* oxygen vacancy near the a-HfO2/a-SiO2 interface (model 2), 0.3 Å into the amorphous HfO2 from interface 1, total charge 0, reaction: the O vacancy + H2 → 2 H on its cations: r²SCAN (remark: one path at one site in one model; the H2 is bound to the site; may include a change elsewhere in the stack; not checked against measurements) relative energy of the final state (zero: separated neutral site and H2 gas molecule) -0.44 eV
* Ru(10-10) with 1.1×10¹⁴ Cl/cm² on its terrace, etch step *RuCl + *Cl → RuCl2(g) (the Ru is an adatom, and takes Cl from the terrace), A = 0.92 nm² per surface cell: rev-vdW-DF2//r²SCAN+rVV10 (remark: not checked against measurements; its electronic state is in doubt; r2SCAN+rVV10's magnetism here may be an artefact) reaction energy with the products still adsorbed 0.33 eV, energy of reaction forming the adsorbed product, lowest-energy structure found -0.02 eV
* amorphous In-Ga-Zn oxide (In:Ga:Zn = 4:2:3), O atom (neighbours Ga at 1.93 Å (which has 3 O), Zn at 2.06 Å (5 O), In at 2.11 Å (6 O), In at 2.30 Å (6 O); 3.07 Å from the defect) at an O vacancy (charge 0; the missing O was bonded to 1 In, 1 Ga and 1 Zn; nearest metals Ga at 1.7 Å, Zn at 1.9 Å, In at 2.4 Å, Zn at 3.0 Å and Zn at 3.5 Å): LAK ΔSCF on r²SCAN geometries (remark: not checked against measurements; a learned potential made the glass) E_B(O 1s) − ⟨E_B(O 1s, defect-free film)⟩ -0.32 eV
* non-crystalline SnO2, reaction Sn-O + NH3 → Sn-NH2 + H-O of one molecule with one Sn-O bond, at the transition state for one representative 2.06 Å Sn–O bond, attacked Sn coordinated by 5 O, leaving O by 3 Sn at 119° and 131° to that bond: r²SCAN+rVV10 (remark: a learned potential made the glass; other bonds change too) imaginary vibrational frequency with the remaining glass atoms frozen 451 cm^-1, separation between the Sn under attack and the departing O 2.94 angstrom, Sn(attacked)–N(molecule) distance 2.15 angstrom, separation between the incoming molecule's N and the transferred H 1.32 angstrom, leaving O–transferred H separation 1.12 angstrom
* polar orthorhombic Hf0.5Zr0.5O2 (space group Pca2_1) with 6.25% of the cations replaced by Ba and 12.5% by Nb, unstressed, a single quasi-random Hf13Zr13Nb4Ba2O64 supercell, uniform P reversal in which polar and spacer layers trade places: HSE06 on r²SCAN+rVV10 geometries (remark: not checked against measurements; may be too low, as this method's own top may lie elsewhere; another path to the same state is lower) energy barrier to polarisation reversal, ΔE_b 10.9 meV per formula unit
* an O vacancy with added H near the interface of amorphous HfO2 on amorphous Al2O3, 0.9 Å into the amorphous Al2O3 from interface 1: HISS (remark: one site in one model; a lower structure may be missing; the passivant doesn't stay bonded at the defect; includes a wider rearrangement of the stack; its depth differs with its charge; not checked against measurements) energy required to remove the H atom to a free neutral atom at fixed defect charge +2 1.00 eV
* isolated S adatom on the bare InAs(110) surface: transition-state theory on HSE06//r²SCAN+rVV10 with r²SCAN+rVV10's prefactor (remark: the same calculation in r2SCAN+rVV10 missed its lab check on barriers) rate constant k_hop(25 °C) per path, second easiest direction 5.5e-11 s⁻¹, rate constant k_hop(100 °C) per path, second easiest direction 2.3e-06 s⁻¹, rate constant k_hop(250 °C) per path, second easiest direction 0.45 s⁻¹, rate constant k_hop(400 °C) per path, second easiest direction 380 s⁻¹
* AlClI2* → AlClI* + I* on the Al-terminated NiAl(100) surface: harmonic transition-state theory on r²SCAN+rVV10//rev-vdW-DF2 (remark: the same calculation in rev-vdW-DF2 missed its lab check on barriers; no saddle, as the path falls straight to the products) log10 of the forward rate constant in s⁻¹ at 200 °C 13.0, log10 of the forward rate constant in s⁻¹ at 300 °C 13.1, log10 of the forward rate constant in s⁻¹ at 400 °C 13.0, log10 of the backward rate constant in site⁻¹ s⁻¹ at 300 °C and unit coverages 11.2, log₁₀ of the surface reaction probability per collision from the gas phase at 300 °C 0.0
* a-InGaZnO (In:Ga:Zn = 2:1:2), Ga atom (bonded to 4 O at 1.82 to 1.86 Å), quenched, defect-free, sample ID 7: LAK on r²SCAN geometries (remark: such values missed their lab check; a learned potential made the glass) ⁷¹Ga C_Q -9.9 MHz
* the aqueous cleavage of the Mo-O bond of MoO2(OH)-OMoO2OH (a cluster model of MoO3) by H3PO4, no further explicit waters, etchant at 1 mol/L, an alternative to the lowest path found, a path on which the metal first binds the new group: ωB97M-V/C-PCM//B3LYP-D4 (remark: this method missed its lab check; the metal has fewer neighbors than in many solids, so may react far more easily than its film; the metal may hold too few waters; ωB97M-V's barriers on metals are below measured ones; forms with a further bridge, which can be much lower, were left out) Δ‡G at 25 °C (greatest increase from the reactants or any preceding local minimum) 42.1 kJ/mol
* dissociation of TaI5* into TaI4* and I* on the Si-terminated TaSi2(10-12) surface precovered with 11.8 Si atoms/nm², lateral cell area: 1.53 nm²: rev-vdW-DF2 (remark: this method missed its lab check on clean surfaces' barriers; the saddle has no imaginary mode on a rigid slab; the clean surface was searched harder than the layer; the clean surface's value is doubtful) change in transition-state energy from the clean surface, with both energies relative to the gas 0.57 eV
* β-Si3N4 (P6_3/m), Ta interstitial, total magnetic moment 2 μB for q = +1 and 1 μB for q = 0: HSE06 offset ΔQ of the potential energy curve minima for charge states +1 and 0 1.06 amu^½ Å, max. atomic displacement, +1/0 0.07 angstrom
* cubic Y2O3 (Ia-3), N on O's site next to N on O's site, charge -1, spin 1/2, about C2 symmetry, nucleus: Y with 5 O at 2.24 to 2.37 Å and 1 N at 2.28 Å, 2.28 Å from the atom with the most spin, mean of 2 alike: r²SCAN on HSE06 geometries (remark: this charge is never the stable one; the isotropic part lacks core polarization) isotropic hyperfine constant a of yttrium-89 3.86 MHz, axial component b of the ⁸⁹Y hyperfine tensor (where A∥ = a + 2b) -0.32 MHz
* Si3H8(ads) → SiH3SiHSiH3(ads) + H(ads) on Si-terminated PtSi(011), axes b < a < c, at an F precoverage of 5.1 nm⁻², lateral cell area: 1.58 nm²: r²SCAN+rVV10//rev-vdW-DF2 (remark: not checked against measurements; it may split as it lands) energy change of the surface reaction, each species adsorbed on its own -0.05 eV
* reaction Rh(cod)(Cp)* → Rh(cyclo[CCHCHCHCH])(cod)* + H* on Rh(211) precovered with 11.2 H per nm², 1.78 nm² cell, cod: 1,5-cyclooctadiene: harmonic transition-state theory on rev-vdW-DF2 (remark: this method missed its lab check on clean surfaces' barriers; may be too fast, as any rise to the separated fragments isn't counted) base-10 logarithm of the reaction probability per incident gas molecule at 300 °C, if not blocked by the layer 0.0
* the reaction Al(N(CH3)2)I2* → Al(N(CH3)2)I* + I* on Al/Cu-terminated η2-CuAl(001) (axes b < c < a): optB88-vdW//rev-vdW-DF2 (remark: the same calculation in rev-vdW-DF2 missed its lab check) intrinsic activation energy of the surface step, from the adsorbed reactant 0.29 eV, transition-state energy referenced to the vapor-phase reactant -2.62 eV
* α-cristobalite SiO2(101) with 4.9 single silanols per nm², Cl atom (in ClH3NSi; bonded to Si) of the adsorbed product of the step O-SiHCl2* + NH3 → O-SiHCl(NH2)* + HCl (earlier: SiHCl3 binds at O-H and loses Cl as HCl), coverage 0.61 per nm²: HSE06 ΔSCF on r²SCAN+rVV10 geometries (remark: not checked against measurements; the product may have lower forms) E_B(Cl 2p3/2) − E_B(Cl 2p3/2, Cl bonded to Si in SiHCl3 gas) -0.60 eV
* non-crystalline ZrSiO4, one H2 molecule, at one cell's bottleneck, in a ring of 5 Zr, 2 Si and 7 O atoms, centred 1.37 Å from the nearest atom of the undisturbed glass, closest contact H to O 1.92 Å: transition-state theory on r²SCAN+rVV10 (remark: not checked against measurements; a learned potential made the glass; bonds of the glass change; uncertain by an order of magnitude or more; a real film may be far more permeable) log10 of that cell's dilute-gas permeability in mol/(m s Pa) at 25 °C -31.7, log10 of that cell's dilute-gas permeability in mol/(m s Pa) at 200 °C -25.0, log10 of that cell's dilute-gas permeability in mol/(m s Pa) at 400 °C -21.6, log10 of that cell's dilute-gas permeability in mol/(m s Pa) at 900 °C -18.2
* amorphous In-Zn-O with In:Zn = 1:1, O atom (bonded to 3 In and 1 Zn; 3.36 Å from the defect) at an O vacancy (charge 0; the missing O was bonded to 3 In; nearest metals In at 2.0 Å, In at 2.3 Å, In at 2.6 Å, Zn at 3.2 Å and Zn at 3.3 Å): HSE06 on r²SCAN geometries (remark: such values missed their lab check; a learned potential made the glass; it may ionize in a larger cell) C_Q(¹⁷O) 1.65 MHz
* one Au adatom at the triangular-microfaceted B step of the Ag(111) surface: r²SCAN+rVV10 adsorption energy difference between the foot of the step and the terrace (step minus terrace, negative if the step is favored) -0.632 eV
* amorphous In-Ga-O with In:Ga = 1:2, Ga atom (neighbours O at 1.86, 1.91, 2.10 and 2.22 Å; H at 1.55 Å; nearest metal Ga at 2.90 Å; 1.55 Å from the defect) at an O vacancy holding two H (charge +2; as one H on metal and a hydroxyl; the missing O was bonded to 2 In and 1 Ga; nearest metals Ga at 1.9 Å, In at 2.7 Å, Ga at 3.0 Å, Ga at 3.2 Å and In at 3.4 Å): r²SCAN (remark: not checked against measurements; a learned potential made the glass; without the cell's charged background, about 0.2 eV higher per unit of positive charge; with the core hole its sign may differ) initial-state gallium 1s core-electron binding energy minus its mean value in the film without defects 0.31 eV, change in the atom's initial-state Ga 1s binding energy on introducing the defect -0.01 eV
* amorphous In-Ga-Zn oxide (In:Ga:Zn = 1:2:1), O atom (neighbours Zn at 1.87 Å (which has 4 O), Ga at 1.90 Å (3 O), In at 2.04 Å (5 O); 3.27 Å from the defect) at an O vacancy (charge 0; the missing O was bonded to 2 Ga and 1 Zn; nearest metals Zn at 1.6 Å, Ga at 1.7 Å, Ga at 2.3 Å, Ga at 2.8 Å and Zn at 3.7 Å), 1 eV broadening, energy scale calibrated to ZnO's measured peak: r²SCAN with half a core hole (remark: such values missed their lab check; a learned potential made the glass) O K-edge absorption onset at a cross section of 0.25 Mb 531.66 eV, E_centroid (O K-edge XAS, 528–548 eV) 538.91 eV, O K-edge NEXAFS peak position (1st of 3) 534.1 eV, energy position of oxygen K-edge XANES peak 2 of 3 537.7 eV, O K-edge XANES peak position (peak 3 of 3) 544.5 eV
* amorphous In-Ga-O with In:Ga = 3:1, O atom (of a hydroxyl; neighbours In at 2.16 Å (which has 5 O), In at 2.36 Å (7 O), In at 2.47 Å (6 O); H at 0.979 Å; 0.98 Å from the defect) at interstitial H (charge +1; as a hydroxyl; nearest metals In at 2.7 Å, In at 2.7 Å, In at 2.8 Å, In at 2.9 Å and In at 3.0 Å), broadening = 1 eV, energy calibrated to expt. ZnO peak: r²SCAN with half a core hole (remark: not checked against measurements; a learned potential made the glass; includes a lasting rearrangement of the glass) X-ray absorption cross-section σ at O K-edge peak 1 of 4 0.74 Mb, σ_peak (O K-edge, 2nd of 4 peaks) 1.24 Mb, O K-edge XANES intensity at the top of peak 3 of 4 (as a cross section) 1.49 Mb, oxygen K-edge X-ray absorption cross section at peak 4 of 4 0.45 Mb
* interstitial hydrogen near the Si3N4/Si(111) heterointerface, 2.4 Å on the Si side of interface 1, coordinated by 1 Si at charge +1 and by 1 Si at charge -1: TASK (remark: one site in one model; shallow levels aren't counted) Fermi-level-independent charge state within the band gap of Si 1 e
* shorted capacitor of polar (Pca21) Hf0.5Zr0.5O2 (001) on Ti-ended TiN(111) and under Ta(110), 8 cation planes thick, ordered alloy, rock-salt TiN and bcc Ta strained to fit the film, abrupt single-domain model, polarization counted from cubic fluorite: LDA on r²SCAN+rVV10 geometries (remark: not checked against measurements; such voltages were far off in lab checks, mostly with the wrong sign) V_built-in (top-electrode minus bottom-electrode electron barrier, zero electric displacement) 0.58 V
* gaseous CoMe2, name: dimethylcobalt: G0W0@ωB97X-D3(BJ)//ωB97X-D3(BJ) (remark: not checked against measurements) electron binding energy of occupied level 13, numbered downward from the highest with degenerate levels taken together 13.4 eV, electron binding energy of occupied level 14, numbered downward from the highest with degenerate levels taken together 13.5 eV, electron binding energy of occupied level 15, numbered downward from the highest with degenerate levels taken together 13.7 eV, electron binding energy of occupied level 16, numbered downward from the highest with degenerate levels taken together 13.7 eV, electron binding energy of occupied level 17, numbered downward from the highest with degenerate levels taken together 13.7 eV, electron binding energy of occupied level 18, numbered downward from the highest with degenerate levels taken together 14.0 eV
* Ti5Si3 (P6_3/mcm), interstitial S (S_i) diffusion: r²SCAN (remark: not checked against measurements; a lower path may have been missed) diffusion barrier along [001] without ZPE correction 3.38 eV, energy barrier to diffusion along [001] with zero-point correction 3.36 eV
* Mo (Im-3m), randomly distributed substitutional Ar on Mo sites, defect-to-lattice-site ratio 3.0:100: PBEsol minimum Ar–Ar nearest-neighbor distance 2.57 angstrom, minimum interatomic distance r_min for Ar-Mo pairs 2.53 angstrom, minimum Mo–Mo nearest-neighbor distance 2.56 angstrom
* zinc-blende GaP (F-43m), Hf on Ga's site, in its lowest form at each charge: r²SCAN (remark: not checked against measurements) trap level E_t − E_v (0/1−) 1.72 eV, linear pressure coefficient of ε(0/-1) − E_VBM -7 meV/GPa, d(E_C − E_T)/dp, 0/-1 level -12 meV/GPa
* amorphous Ga-Zn-O with Ga:Zn = 5:1, Ga atom (bonded to 4 O; 3.85 Å from the defect) at an O vacancy holding one H (charge +1; as H on metal; the missing O was bonded to 2 Ga and 1 Zn; nearest metals Ga at 2.0 Å, Ga at 2.0 Å, Zn at 2.6 Å, Ga at 3.1 Å and Ga at 3.3 Å): LAK on r²SCAN geometries (remark: such values missed their lab check; a learned potential made the glass) ⁷¹Ga C_Q 20.6 MHz
* first transition state for Si-N bond cleavage in the silicon nitride cluster model SiF3-N(SiH3)2 by HF in water, no further explicit waters, etchant at 1 mol/L, associative path; at this point: Si-F forms and H transfer: ωB97M-V/SMD//B3LYP-D4 bond order (Wiberg) of the Si–N linkage to the departing fragment 0.65, IAO net charge q(Si) of the central atom 2.07 e, leaving N atom charge (IAO) -1.21 e, Si-F WBO (bond being formed) 0.18
* the reaction HCl* → Cl* + H* on Al/Ru-terminated RuAl(110): rev-vdW-DF2 (remark: this method missed its lab check; the saddle is mainly another motion than the bond's breaking) intrinsic activation energy of the surface step, from the adsorbed reactant 0.01 eV, transition-state energy referenced to the vapor-phase reactant -0.40 eV